- NiAg7 (Fm-3m): PBEsol+DMFT largest lasting moment of a d shell in the paramagnet 0.383 μB, largest instantaneous moment of a d shell 0.986 μB, mass enhancement of the quasiparticles 1.691